Zn at the Σ5 (310)[001] symmetric tilt grain boundary in bcc Mo, 1.27 solute atoms per nm² | RPBE (remark: the same calculation in r2SCAN missed its lab check) | segregation energy from its most stable site in bulk Mo (negative if bound) (most stable site) -0.30 eV